compound	space group	method	bulk elastic modulus [GPa]
AlHf4C3	No. 194	r2SCAN	178
NaHfTi2Ta4Bi2	P4/mmm	r2SCAN	82
SnNi3Ge2	No. 191	LDA	159
Ti16Ru15Sb	R3m	r2SCAN	220
Au5CuAs	No. 123	PBEsol	137
NiCu12Ca3O16	No. 42	r2SCAN	161
Ta3InCdHgTl2O14	No. 2	r2SCAN+rVV10	169
Sr4CuO2(O2)3	Cc	r2SCAN+U+rVV10	64